Simulation summary

Ni3 Si2 (Pnma), temperature: 1200 by PET-MAD, by classical dynamics -> average linear CTE (300–1200 K, MD with a universal MLIP) 15.3 10⁻⁶/K